First-principles data

AuLi2F3 [I4/mmm]; PBE; ρ 5.379 g cm⁻³; mean nearest-neighbor separation 2.001 Å; lattice constant a 3.210 Å; c-axis lattice parameter 16.04 Å; avg. NN distance at the Au site (6 neighbors) 2.530 Å